First-principles data

Ti$_2$ScN$_3$ [P$\bar{3}$m1], spin-orbit: if heavy | linear response in r2SCAN | electron-phonon coupling λ: 0.58
Zn$_4$Y$_3$Si$_4$ [Immm] | linear response in r2SCAN | electron-phonon coupling λ: 0.31
Ga$_2$Ti [I4$_1$/amd] | linear response in r2SCAN | electron-phonon coupling λ: 0.22
PdMg$_4$Y [Pmma] | linear response in r2SCAN | electron-phonon coupling λ: 0.29
4H-Ag [P6$_3$/mmc] | linear response in r2SCAN | electron-phonon coupling λ: 0.15 [experiment: Ag (Fm-3m): electron–phonon coupling constant 0.1 (empirical, from tunnelling, Tc and specific heat)]
Nb5N4 [I4/m] | linear response in r2SCAN | electron-phonon coupling λ: 1.61
La2PdCu3 [Imm2], spin-orbit: if heavy | linear response in r2SCAN | electron-phonon coupling λ: 0.61
NbZr$_3$C [C2/m] | linear response in r2SCAN | electron-phonon coupling λ: 0.45